| formula | symmetry | functional | result |
|---|---|---|---|
| Mg4SSe2Te | Aem2 | N12 | ε(0) 7.6 |
| BaCaSeTe | R3m | r²SCAN | theoretical energy band gap 1.96 eV |